[r²SCAN] Ti-Nb-Al compound Ti3NbAl2 [P-3m1, #164], O_{i}: binding energy (BE) of one additional O atom = 4.33 eV, V(host + one O atom) − V(host) = 6.0 Å³
[r²SCAN] Re2FeSi (rhenium iron silicide) [Imm2, #44], (011)-oriented surface: specific surface energy = 2.6 J/m2
[r²SCAN] rutile (titania): r2SCAN electronic dielectric constant = 6.94 [measured: electronic permittivity 7.37 (rutile, weighted mean over directions)]
[r2SCAN+rVV10] Ga3WN20O56 [P1, #1]: shear modulus = 8 GPa, modulus of elasticity = 20 GPa
[r²SCAN] HfNbC (hafnium niobium carbide) [Pmn2_1, #31], dilute Mn dopant: solution energy of Mn = 1.31 eV, solution enthalpy ΔH_sol of Mn at the solid solubility limit = 1.38 eV, change in crystal volume on incorporating a single manganese impurity = -3.8 Å³
[r²SCAN] Sr2InGe [P21/m], (20-1) surface: specific surface energy = 0.6 J/m2
[r²SCAN] Mo-Pd compound Mo2Pd3 [C2/m, #12]: calculated density = 11.35 g cm⁻³, decomposition energy (negative if stable) = 76 meV per atom, cohesive energy = 4.71 eV per atom, density of states at the Fermi level = 0.84 per eV per atom
[r²SCAN] Y4Rh9Si5 (yttrium rhodium silicide) [R-3m, #166]: shear modulus = 87 GPa, modulus of elasticity = 223 GPa
[r²SCAN] Mg3Fe4V6O24 (magnesium iron vanadium oxide) [P-1, #2]: magnetization M = 0.0 Bohr magnetons per atom
[r²SCAN] Lu17Al6OsO36 (lutetium aluminum osmium oxide) [P1, #1]: bulk modulus = 178 GPa
[r2SCANh] Ba8MgSn7O16 [Cm]: E_form = -2.2 eV per atom
[r²SCAN] C11b Al2Fe: mean E_vac for a set of vacancies = 1.87 eV